Simulation summary

With DD-PBE0, we obtain for interstitial O in amorphous In-Ga-Zn-O with an In:Ga:Zn atomic ratio of 2:1:2 (site where it relaxes to a peroxide ion in the 0 charge state, with one O coordinated to Zn at 1.94 and 1.95 Å and the other to Ga at 1.90 Å and Zn at 2.10 Å) (remark: a learned potential made the glass; not checked against measurements, and a related check on crystals missed; a single hole may be bound too weakly; one site in one model; includes a lasting rearrangement of the glass; a lower form of another sort isn't counted) a transition level ε(0/-) measured down from the CBM of 0.50 eV.
Calculations on a surface Ni atom (bonded to 4 Si, and to Zr of the adsorbate; 0.1 Å below the adsorbate-free surface's top heavy atom) beside intact adsorbed Zr(NEtMe)4 on clean NiSi(010) (Pnma setting, b the shortest axis) (surface concentration Γ = 0.44 nm⁻²) with PBEsol ΔSCF on r2SCAN+rVV10 geometries (remark: its lab check passed, but had no case like this; the thin slab distorts; the surface is metastable, as it has a lower form; partly dissociated, with a bond stretched by over 18%) yield a ΔEB(Ni 2p3/2) relative to the substrate line of -0.62 eV.
With r2SCAN, we obtain for a gallium vacancy near the interface of SiO2 with the two polar faces of GaN (GaN side of interface 2, the N-face (000-1) of GaN facing SiO2, 1.2 Å in, 4 N neighbours) (remark: one site in one model; a metastable level in HSE06; the defect moves or rebonds away from this site; not converged with the cell's size; an unsure charge correction; the same calculation in HSE06 missed its lab check) a (-2/-3) charge transition level above the VBM of GaN of 1.59 eV.
Calculations on Al(CH3)2 adsorbed on Al-terminated Al3Ti(110) precovered with 17.9 Ti per nm² (1.4 nm² cell) with rev-vdW-DF2 (remark: the surface itself rearranges; the program warned about an electronic state; the layer rearranges into a lower form than its reference) yield a ΔWF on adsorption of -0.15 eV and a largest harmonic frequency of the adsorbed species of 2973 cm⁻¹.
Calculations on an O atom (bonded to 3 Ga; 2.70 Å from the defect) at an O vacancy with one H 3.0 Å away (charge -1; as H on metal; the missing O was bonded to 3 Ga; the metals nearest to the vacant site are Ga at 1.4 Å, Ga at 1.7 Å, Ga at 2.2 Å, Ga at 3.5 Å and Ga at 3.5 Å) in a-In-Ga-O (cation ratio In:Ga = 1:5) with r2SCAN (remark: such values missed their lab check; a learned potential made the glass; metals trap two of the electrons, and in HSE06 such forms are almost never as stable as charge +1; includes a lasting rearrangement of the glass) yield an oxygen-17 quadrupolar coupling C_Q of 5.70 MHz and a quadrupolar asymmetry of 0.08.
With ωB97X-D3(BJ), we obtain for the product complex of the gas-phase abstraction Hf(CH3O)4 + OH → Hf(CH3O)3(HCHO) + H2O (doublet) an entropy minus the summed entropies of the isolated reactants, all at 1 bar and 298 K of -134.3 J/(mol K), a r(Hf–O) for the extra bond linking the two reactants of 2.39 Å, a Mayer bond order of the additional Hf–O bond between the two reactants of 0.33, a total Hirshfeld charge of the reactant 1 fragment of 0.03 e and a sum of atomic spin populations over the first reactant of 0.97.
Calculations on a (V_O + 2H) defect near the interface of Al2O3 with the GaN(0001) substrate (Ga-face (0001) GaN/a-Al2O3 interface 1, 2.7 Å into the Al2O3) with HISS (remark: one site in one model; a metastable level in HSE06; the passivant doesn't stay bonded at the defect; the defect moves or rebonds away from this site; the same calculation in HSE06 missed its lab check) yield a (+3/+2) charge transition level above the VBM of GaN of 0.44 eV.
With rev-vdW-DF2, we obtain for single Cs atom on unsupported 1H-phase TaS2 monolayer with one substitutional O at an upper-face S site (adatom binding site reached from the lower side) a q_Bader(Cs) of 0.89 e, a Hirshfeld moment on Cs of 0.00 μB, a net spin moment of 0.0 μB and a shortest Cs–S interatomic distance of 3.31 Å.
With LC-ωPBE-D3(BJ)/SMD//B3LYP-D4 with no outer waters, we obtain for the aqueous equilibrium [Ce(C6H4O2)2(H2O)4]⁻ + C6H4O2²⁻ ⇌ [Ce(C6H4O2)2(C6H5O2)(OH)]³⁻ + 3 H2O (ligand, in any protonation state: catecholate) (remark: the same calculation in ωB97M-V/SMD missed its lab check; the method's mean absolute error on like measurements is 10.4 log units) a log10 of the stability constant at 25 °C of 15.0.
Calculations on an In atom (bonded to 5 O and 1 H; to 5 O without the defect; 2.44 Å from the defect) at an O vacancy with one H 2.7 Å away (charge -1; as H on metal; the missing O was bonded to 4 In; the metals nearest to the vacant site are In at 1.9 Å, In at 2.3 Å, In at 2.6 Å, In at 2.7 Å and In at 2.8 Å) in amorphous In-Ga-Zn-O (In:Ga:Zn = 3:1:1) with HSE06 on r2SCAN geometries (remark: such values missed their lab check, which had only other elements; a learned potential made the glass; it may ionize in a larger cell; metals trap two of the electrons, and in HSE06 such forms are almost never as stable as charge +1) yield a C_Q(¹¹⁵In) of -191 MHz.
With LAK on r2SCAN geometries, we obtain for a Ga atom (with a share of the trapped electrons; neighbours O at 1.84, 1.92 and 2.01 Å; nearest metal In at 2.61 Å; 2.63 Å from the defect) at interstitial H (charge -1; as a hydroxyl; nearest metals Ga at 2.5 Å, Ga at 2.6 Å, In at 2.8 Å, Ga at 2.8 Å and Ga at 3.6 Å) in amorphous In-Ga-Zn oxide (In:Ga:Zn = 1:4:1) (remark: such values missed their lab check; a learned potential made the glass; metals trap two of the electrons, and in HSE06 such forms are almost never as stable as charge +1) a ⁷¹Ga quadrupole coupling constant (C_Q) of -25.1 MHz and a quadrupolar asymmetry of 0.67.
Calculations on an O vacancy with added NH near the interface of monoclinic HfO2(001) on amorphous SiO2 (d = 0.7 Å from interface 1 into m-HfO2) with r2SCAN (remark: one site in one model; the passivant doesn't stay bonded at the defect; the defect moves or rebonds away from this site; not checked against measurements) yield a binding energy (positive if bound) relative to a free NH radical (Fermi level at the VBM of monoclinic HfO2) of 3.25 eV.
With RPBE//rev-vdW-DF2, we obtain for the ALD surface step H2* + Cl* → HCl* + H* on Rh(211) with 5.6 nm⁻² of preadsorbed Cl (A = 1.07 nm²) an activation energy relative to the separately adsorbed reactants of 0.79 eV and a reverse activation barrier from the separately adsorbed products of 0.90 eV.
With r2SCAN+rVV10, we obtain for a surface O atom (bonded to Si, and to Hf of the adsorbate; 0.3 Å below the adsorbate-free surface's top heavy atom) beside the adsorbed product of the step O-HfCl3* + Me2NNH2 → O-HfCl2(NHNMe2)* + HCl (earlier: HfCl4 binds at O-H and loses Cl as HCl) on OH-terminated α-cristobalite SiO2(101) bearing 4.9 single Si–OH groups per square nanometer (surface concentration Γ = 0.61 nm⁻²) (remark: the product may have lower forms) an O–Si bond length of 1.60 Å and an O–Hf bond length to the adsorbate of 1.95 Å.
Calculations on the cleavage of the Y–O bond by HF in water for the YCl2(H2O)-OY(OH)2(H2O) cluster model of Y2O3 (1 M etchant, 3 more waters treated explicitly, bond from the metal to the incoming group forms first) with LC-ωPBE-D3(BJ)/SMD//B3LYP-D4 (remark: this method missed its lab check; another path, with a much lower barrier, may be taken instead; the metal has fewer neighbors than in many solids, so may react far more easily than its film; the metal may hold too few waters; ωB97M-V's barriers on metals are below measured ones; forms with a further bridge, which can be much lower, were left out) yield a ΔG‡ at 25 °C (maximum rise in G from the reactants or any prior minimum) of 49.8 kJ/mol and a log10 of the pseudo-first-order Eyring rate constant per bond in s⁻¹ at 25 °C and 1 mol/L etchant of 4.1.
Calculations on boron on the nitrogen site complexed with boron on the nitrogen site (BN–BN) in hexagonal boron nitride (at the measured lattice, charge -1, spin 1/2, about Cs symmetry, nucleus: N with 3 B at 1.38 to 1.43 Å, 2.53 Å from the atom with the most spin) with HSE06 yield a p contribution to the site's PAW-sphere spin magnetisation of -0.004 electrons.
With harmonic transition-state theory on rev-vdW-DF2, we obtain for the reaction Ir(hfac)(CO)2* → Ir(CO)2* + hfac* on Ir(111) precovered with 1.2 hfac per nm² (1.61 nm² cell, hfac: hexafluoroacetylacetonate) (remark: this method missed its lab check on clean surfaces' barriers; the barrier may be too high, as the path starts above the reactants' lowest state; DFT didn't follow the whole path; may be too fast, as any rise to the separated fragments isn't counted) a log10 k_fwd (s⁻¹) at 200 °C of -2.1, a log10 k_fwd (s⁻¹) at 300 °C of 0.3, a log10 k_fwd (s⁻¹) at 400 °C of 2.0 and a base-10 logarithm of the reaction probability per incident gas molecule at 300 °C, if not blocked by the layer of 0.0.
Calculations on magnesium and tungsten co-doped o-Hf0.5Zr0.5O2 (Pbcn), dopant contents 3.12% Mg and 3.12% W of cation sites (zero external stress, random alloy modelled by one Hf15Zr15MgWO64 SQS) with r2SCAN+rVV10 yield an average Bader charge of Mg of 1.77 e, an average Bader charge of Hf of 2.73 e, an average Bader charge of Zr of 2.70 e, an average Bader charge of W of 3.18 e and an average Bader charge of O of -1.35 e.
Calculations on the aqueous equilibrium [Cu(C3H4N2)2]⁺ + C3H4N2 ⇌ [Cu(C3H4N2)3]⁺ (ligand, in any protonation state: imidazole) with ωB97M-V/SMD//B3LYP-D4 with no outer waters (remark: this method missed its lab check; the method's mean absolute error on like measurements is 9.3 log units) yield a log10 of the stability constant at 25 °C of -1.6 and a standard Gibbs energy of reaction (ΔrG°) at 25 °C of 9.4 kJ/mol.
Calculations on an N atom (bonded to 2 C and Si) of intact adsorbed SiH2(NMe2)2 on bare Mo(110) (coverage 0.89 per nm²) with r2SCAN+rVV10 yield a N–C bond length of 1.45 Å, a N–Si bond length of 1.73 Å and a height along the surface normal, measured from the adsorbate-free slab's topmost heavy atom of 3.3 Å.
Calculations on the reaction Al* + F* + Ga(NMe2)3(g) → Al(NMe2)* + GaF(NMe2)2(g) at a top Al atom (originally bonded to 3 F and 3 O) on fluorinated α-Al2O3(0001), with 10.2 F per nm² (in a rebuilt form of the surface, 1.37 nm² cell) with RPBE//r2SCAN+rVV10 (remark: not checked against measurements; the surface has many rebuilt forms, and lower ones may exist) yield an energy of reaction for ligand uptake of -0.50 eV.
With HSE06-D3(BJ)//r2SCAN+rVV10, we obtain for the etch step (*Si)2(*SiCl)SnCl → the surface without it + SnCl2(g) (SnCl2 leaving, with its neighbour's Cl; Sn in place of the reacting Si atom) on (100) silicon with a 2×1 dimer reconstruction and every dimer atom singly Cl-terminated (in-plane cell area of 1.18 nm²) (remark: r2SCAN+rVV10 missed its lab check on barriers; for the first to leave a perfect terrace; other bonds change too; the saddle may be that of another motion) an overall Ea (max. rise from any state to a later one, incl. desorption) of 4.87 eV.
Calculations on the short-circuited TiN(111)/Pca2_1-Hf0.5Zr0.5O2(001)/TiN(111) heterostructure with each electrode terminated by its Ti plane (monodomain ordered-alloy film 8 cation layers thick, rock-salt TiN strained into registry with it, atomically sharp interfaces, cubic fluorite taken as zero polarization, H added to the top interface at 1/2 per outermost cation, P_down state (away from the top electrode)) with PBEsol on r2SCAN+rVV10 geometries (remark: not checked against measurements; the film became distorted at an interface; the reference film became distorted at an interface; includes any change in the interface's reconstruction) yield a hydrogenation energy of the interface relative to the stoichiometric one, referenced to H2 at 0 K, uncorrected of -0.68 eV per H added.
Calculations on a single Co adatom on Zn-substituted Ru(0001) (Zn in 1/4 of the top layer) with r2SCAN+rVV10 (remark: not checked against measurements; the slab's magnetism may be an artefact; the added element's arrangement is assumed) yield a lowest-barrier direction's hop activation energy of 0.510 eV.